Simulation summary

When the reaction HF(g) → HF(surface, split or whole) on SrO-terminated tetragonal SrTiO$_{3}$(001), hydroxylated and reconstructed, with bridging OH (two Sr each) and lattice OH, plus 0.8 adsorbed HF per nm² (1.21 nm² cell) is calculated with rev-vdW-DF2//r2SCAN+rVV10 (remark: not checked against measurements; a rebuilt layer, which a real surface needn't reach), the ΔE$_{r}$ averaged over coverage from 0 to this value is -1.62 eV. When the reaction H2O(g) → O(surface) + H2(g) on initially bare GaAs(110), after adsorbing 13.3 O per nm² (1.35 nm² cell) is calculated with RPBE//r2SCAN+rVV10 (remark: r2SCAN+rVV10 missed its lab check on metals; a rebuilt layer, which a real surface needn't reach), the ΔE$_{r}$ averaged over coverage from 0 to this value is 0.29 eV. When the reaction H2O(g) → O(surface) + H2(g) on Nb(110) + 26.1 O/nm² (adsorbed on the bare surface) (0.92 nm² cell) is calculated with rev-vdW-DF2//r2SCAN+rVV10 (remark: r2SCAN+rVV10 missed its lab check; a rebuilt layer, which a real surface needn't reach), the ΔE$_{r}$ averaged over coverage from 0 to this value is -2.01 eV. We ran rev-vdW-DF2//r2SCAN+rVV10 on the reaction H(surface) + 1/2 Br2(g) → Br(surface) + 1/2 H2(g) on 4H-SiC(000$\bar{1}$) with each top C singly capped by H, 1.0 H per nm² of which are replaced by Br (0.98 nm² cell) (remark: r2SCAN+rVV10 missed its lab check on metals; on the hexagonally stacked one of this polytype's two terraces) and found that its ΔE$_{r}$ averaged over coverage from 0 to this value is -0.05 eV.